With DFT (LDA), we obtain for Hf4 Mo1 Si4 W1 (#83) a density of states within about 0.4 eV of the Fermi level of 0.361 states/eV per atom. With HSEsol, we obtain for the (001) surface plane of Ga2 Ti1 (#141) (12.1 Å thin film) a computed band gap of 0.00 eV. With DFT-r2SCAN, we obtain for the (110) surface plane of Ir2 Ru1 W3 (#123) (7.8 Å thin film) a work function of 4.81 eV. With DFT-PBEsol, we obtain for the (11-20) surface plane of Ba1 In2 Ir1 (#160) (9.3 Å thin film) a work function of 3.34 eV. Calculations on Si substituting for Bi in tetradymite (Bi2Te2S) (R-3m) (1 in 14) with rVV10 yield a computed gap between filled and empty levels of 0.000 eV. With DFT-HSE06, we obtain for Nb substituting for Cu in La2CuO4 (Cmce) (1 in 4) a density of states within about 0.4 eV of the Fermi level of 0.000 states/eV per atom. Calculations on C6 Hf2 Nb7 (#1) with HSE03 yield a density of states within about 0.4 eV of the Fermi level of 0.254 states/eV per atom. With r2SCAN+D3(BJ), we obtain for the I_Te defect in 1T-HfTe₂ (1 of 18 replaced) a lattice constant a of 3.973 Å, a lattice constant c of 6.785 Å, a mean distance from the doped site to its 3 nearest neighbours of 2.998 Å and a change in volume per atom of 0.358 %. With PET-OMat-S (machine-learned potential), we obtain for Ca1 Cl3 Rb1 (#127) a volume of 31.2 Å³/atom. Calculations on the Oᵢ⁰ defect in Pt12 Sc3 Ta1 (#123) (cell size N_atoms = 32) with DFT-PBEsol yield a density of states within about 0.4 eV of the Fermi level of 0.487 states/eV per atom. With DFT-r2SCAN, we obtain for the Si_Hg defect in stannite-type Cu₂HgGeS₄ (1 of 4 replaced) a lattice constant a of 5.513 Å, a lattice constant c of 10.41 Å, a mean distance from the doped site to its 4 nearest neighbours of 2.153 Å and a change in volume per atom of -0.602 %. With DFT-HSE06, we obtain for the Se_Te defect (3-fold site) in Au1 Ba1 Sc1 Te3 (#63) (1 of 18 replaced) a computed widest gap near the Fermi level of 0.947 eV and a computed gap between filled and empty levels of 0.947 eV.